Formula	Case	Theory	Remark	Adsorption energy (negative if bound) [eV]
Ru(EtCp)2 adsorbed on bare amorphous InGaZnO4	adsorbed without dissociation, 0.86/nm²	r2SCAN+rVV10	not checked against measurements; one small patch, and a learned potential made the glass; a bond of the surface opens	-1.76
CN adsorbed on α-cristobalite SiO2(101) with 4.9 single silanols per nm²	coverage 0.61 per nm², intact	ωB97M-V//r2SCAN+rVV10	the same calculation in r2SCAN+rVV10 missed its lab check; at best metastable, as a reacted form is lower in r2SCAN+rVV10	-0.56